First-principles data

crystal, symmetry, case, method, remark, result
Sr4AlNbO8, P21/c, "Nb vacancy, in the growth that favours it most", r2SCAN with HSE06 band edges, further charges may be stable, formation energy E_f of the defect with charge -5 for a Fermi level at the top of the valence band 14.86 eV
Li2ScIO6, R3, "C on O's site, site 9b at 0.01 0.38 0.45, in equilibrium with the phases into which the crystal would decompose", r2SCAN with HSE06 band edges, further charges may be stable, formation energy E_f of the defect with charge +4 for a Fermi level at the top of the valence band 0.05 eV; formation energy E_f of the defect with charge +3 for a Fermi level at the top of the valence band 1.68 eV
tetragonal KBH4, -, "potassium vacancy, atomic chemical potentials pinned by the products of host decomposition", r2SCAN with HSE06 band edges, -, formation energy E_f of the defect with charge +3 for a Fermi level at the top of the valence band -1.69 eV
Ba4Sn3O10, "I4/mmm, tetragonal", "substitutional promethium impurity at the barium site, lattice site 4e (0, 0, 0.3), growth environment where the defect forms most readily", r2SCAN with HSE06 band edges, further charges may be stable, formation energy E_f of the defect with charge +1 for a Fermi level at the top of the valence band -2.18 eV; formation energy E_f of the defect with charge 0 for a Fermi level at the top of the valence band 0.93 eV
BaV8O21, "P-1, triclinic", "substitutional silicon impurity at the vanadium site, 2i site at (0.46, 0.18, 0.08), under the growth conditions most favorable for the defect", r2SCAN with HSE06 band edges, further charges may be stable, formation energy E_f of the defect with charge +2 for a Fermi level at the top of the valence band -0.17 eV; formation energy E_f of the defect with charge 0 for a Fermi level at the top of the valence band 2.61 eV; formation energy E_f of the defect with charge -1 for a Fermi level at the top of the valence band 4.16 eV
TiSnO3, "P21/m, monoclinic", "substitutional chlorine impurity at the oxygen site, lattice site 2e (0.81, 0.25, 0.33), growth environment where the defect forms most readily", r2SCAN+rVV10 with HSE06 band edges, -, formation energy E_f of the defect with charge +1 for a Fermi level at the top of the valence band -0.46 eV
Sr2SnO4, "Cmce, orthorhombic", "substitutional gadolinium impurity at the strontium site, in the growth environment that most promotes this defect", r2SCAN with HSE06 band edges, -, formation energy E_f of the defect with charge +1 for a Fermi level at the top of the valence band -2.46 eV; formation energy E_f of the defect with charge 0 for a Fermi level at the top of the valence band 2.13 eV
Sr2GaTaO6, "I4/m, tetragonal", "substitutional nitrogen impurity at the oxygen site, lattice site 4e (0, 0, 0.25), growth environment where the defect forms most readily", r2SCAN with HSE06 band edges, -, formation energy E_f of the defect with charge +2 for a Fermi level at the top of the valence band -0.44 eV
AgTaO3, R-3c, "W on Ta's site, in equilibrium with the phases into which the crystal would decompose", r2SCAN with HSE06 band edges, further charges may be stable, formation energy E_f of the defect with charge +1 for a Fermi level at the top of the valence band -1.24 eV; formation energy E_f of the defect with charge 0 for a Fermi level at the top of the valence band 1.76 eV; formation energy E_f of the defect with charge -1 for a Fermi level at the top of the valence band 5.10 eV; formation energy E_f of the defect with charge -2 for a Fermi level at the top of the valence band 8.30 eV
Y6WO12, "R-3, rhombohedral", "tungsten self-interstitial, in the growth environment that most promotes this defect", r2SCAN with HSE06 band edges, further charges may be stable, formation energy E_f of the defect with charge +6 for a Fermi level at the top of the valence band -12.76 eV; formation energy E_f of the defect with charge +5 for a Fermi level at the top of the valence band -10.76 eV; formation energy E_f of the defect with charge +4 for a Fermi level at the top of the valence band -8.83 eV; formation energy E_f of the defect with charge +3 for a Fermi level at the top of the valence band -5.86 eV; formation energy E_f of the defect with charge +2 for a Fermi level at the top of the valence band -2.65 eV
Na3BP2, "P21/c, monoclinic", "substitutional gadolinium impurity at the sodium site, lattice site 4e (0.24, 0.07, 0.98), growth environment where the defect forms most readily", r2SCAN with HSE06 band edges, -, formation energy E_f of the defect with charge +2 for a Fermi level at the top of the valence band -0.11 eV
CH10AlFN2O6P2, "Cmcm, orthorhombic", "substitutional sulfur impurity at the fluorine site, atomic chemical potentials pinned by the products of host decomposition", r2SCAN+rVV10 with HSE06 band edges, -, formation energy E_f of the defect with charge +2 for a Fermi level at the top of the valence band 0.08 eV
CaSc2TiO6, "R3, rhombohedral", "scandium antisite on the calcium site, in the growth environment that most promotes this defect", r2SCAN with HSE06 band edges, "further charges may be stable; Its formation energy is below zero at every Fermi level, so either the crystal takes up this defect in bulk, or a competing phase that would limit it isn't listed", formation energy E_f of the defect with charge 0 for a Fermi level at the top of the valence band -0.11 eV
CuAu-ordered GaSb0.5As0.5, "P-4m2, tetragonal", "antimony self-interstitial, in the growth environment that most promotes this defect", r2SCAN+rVV10 with HSE06 band edges, -, formation energy E_f of the defect with charge +1 for a Fermi level at the top of the valence band 2.72 eV; formation energy E_f of the defect with charge 0 for a Fermi level at the top of the valence band 3.05 eV; formation energy E_f of the defect with charge -1 for a Fermi level at the top of the valence band 3.41 eV
SrMg2Sb2, "P-3m1, trigonal", "substitutional manganese impurity at the magnesium site, in the growth environment that most promotes this defect", r2SCAN+rVV10 with HSE06 band edges, -, formation energy E_f of the defect with charge +2 for a Fermi level at the top of the valence band 0.79 eV; formation energy E_f of the defect with charge 0 for a Fermi level at the top of the valence band 0.12 eV
yttrium aluminum garnet (Y3Al5O12), -, "substitutional chromium impurity at the aluminum site, 16a site at x = 0, y = 0, z = 0, growth conditions giving the lowest defect formation energy", r2SCAN with HSE06 band edges, -, formation energy E_f of the defect with charge 0 for a Fermi level at the top of the valence band 0.03 eV
scheelite-type KTcO4, -, "substitutional vanadium impurity at the technetium site, in the growth environment that most promotes this defect", r2SCAN with HSE06 band edges, -, formation energy E_f of the defect with charge +1 for a Fermi level at the top of the valence band 0.46 eV; formation energy E_f of the defect with charge 0 for a Fermi level at the top of the valence band 2.80 eV; formation energy E_f of the defect with charge -1 for a Fermi level at the top of the valence band 5.90 eV; formation energy E_f of the defect with charge -2 for a Fermi level at the top of the valence band 10.52 eV
chalcopyrite ZnSiAs2, -, "silicon self-interstitial, in the growth environment that most promotes this defect", r2SCAN with HSE06 band edges, -, formation energy E_f of the defect with charge +4 for a Fermi level at the top of the valence band 2.91 eV; formation energy E_f of the defect with charge +3 for a Fermi level at the top of the valence band 3.07 eV
Sr2GaGeN, P21/m, "Gd on Sr's site, site 2e at 0.2 0.25 0.97, in the growth that favours it most", r2SCAN with HSE06 band edges, further charges may be stable, formation energy E_f of the defect with charge +1 for a Fermi level at the top of the valence band 0.40 eV; formation energy E_f of the defect with charge 0 for a Fermi level at the top of the valence band 0.87 eV
Al2Sn(BO3)2F2, "I41/amd, tetragonal", "oxygen antisite on the fluorine site, in the growth environment that most promotes this defect", r2SCAN with HSE06 band edges, -, formation energy E_f of the defect with charge +1 for a Fermi level at the top of the valence band 2.77 eV; formation energy E_f of the defect with charge 0 for a Fermi level at the top of the valence band 2.82 eV; formation energy E_f of the defect with charge -1 for a Fermi level at the top of the valence band 4.33 eV
ordered Cd0.5Zn0.5O, "Pna21, orthorhombic", "cadmium self-interstitial, in the growth environment that most promotes this defect", r2SCAN with HSE06 band edges, further charges may be stable, formation energy E_f of the defect with charge +2 for a Fermi level at the top of the valence band -1.55 eV; formation energy E_f of the defect with charge +1 for a Fermi level at the top of the valence band -0.01 eV; formation energy E_f of the defect with charge 0 for a Fermi level at the top of the valence band 1.57 eV
SrGaTaO5, "C2/c, monoclinic", "substitutional iron impurity at the tantalum site, in the growth environment that most promotes this defect", r2SCAN with HSE06 band edges, -, formation energy E_f of the defect with charge +1 for a Fermi level at the top of the valence band 0.89 eV
Cu2HgSnS4, "I-42m, tetragonal", "substitutional gadolinium impurity at the mercury site, in the growth environment that most promotes this defect", r2SCAN with HSE06 band edges, further charges may be stable, formation energy E_f of the defect with charge +1 for a Fermi level at the top of the valence band 0.72 eV; formation energy E_f of the defect with charge 0 for a Fermi level at the top of the valence band 1.41 eV
CaH2P2O7, "C2/c, monoclinic", "substitutional carbon impurity at the oxygen site, lattice site 4e (0, 0.53, 0.25), growth environment where the defect forms most readily", r2SCAN with HSE06 band edges, further charges may be stable, formation energy E_f of the defect with charge +2 for a Fermi level at the top of the valence band 0.04 eV
β-V2O5, -, "substitutional sulfur impurity at the oxygen site, 2e (0.68, 0.25, 0.0), μi from equilibrium with the host's decomposition phases", r2SCAN+rVV10 with HSE06 band edges, -, formation energy E_f of the defect with charge +2 for a Fermi level at the top of the valence band -0.04 eV
ordered Sn0.5Ge0.5O2, "I41md, tetragonal", "substitutional chlorine impurity at the oxygen site, 8b site (0, 0.19, 0.73), under growth conditions most favorable to the defect", r2SCAN with HSE06 band edges, further charges may be stable, formation energy E_f of the defect with charge +1 for a Fermi level at the top of the valence band -0.21 eV
Bi6MgO8(SO4)2, "C2, monoclinic", "substitutional tin impurity at the bismuth site, 4c position, (x, y, z) = (0.15, 0.51, 0.65), growth chemical potentials minimizing the defect's E_form", r2SCAN with HSE06 band edges, -, formation energy E_f of the defect with charge +1 for a Fermi level at the top of the valence band 0.46 eV
ScOCl, Pmmn, "N on O's site, in the growth that favours it most", r2SCAN+rVV10 with HSE06 band edges, -, formation energy E_f of the defect with charge +2 for a Fermi level at the top of the valence band 0.01 eV
tetragonal YNbO4, I41/a, "Cl on O's site, in the growth that favours it most", r2SCAN with HSE06 band edges, -, formation energy E_f of the defect with charge +1 for a Fermi level at the top of the valence band -1.72 eV
BaWO4-II, -, "barium self-interstitial, in the growth environment that most promotes this defect", r2SCAN with HSE06 band edges, further charges may be stable, formation energy E_f of the defect with charge +2 for a Fermi level at the top of the valence band -3.44 eV; formation energy E_f of the defect with charge +1 for a Fermi level at the top of the valence band 0.42 eV
rock-salt BaSe, -, "substitutional nitrogen impurity at the selenium site, in the growth environment that most promotes this defect", r2SCAN+rVV10 with HSE06 band edges, -, formation energy E_f of the defect with charge +3 for a Fermi level at the top of the valence band 0.32 eV
orthorhombic SrBi2Nb2O9, -, "substitutional titanium impurity at the niobium site, in the growth environment that most promotes this defect", r2SCAN with HSE06 band edges, further charges may be stable, formation energy E_f of the defect with charge +1 for a Fermi level at the top of the valence band 0.27 eV; formation energy E_f of the defect with charge -1 for a Fermi level at the top of the valence band 2.22 eV